DFT results

| crystal | space group | functional | magnetic moment [Bohr magnetons per atom] |
|---|---|---|---|
| monoclinic Ag₄SeS | No. 4 | HSE06+D3 | 0.00 |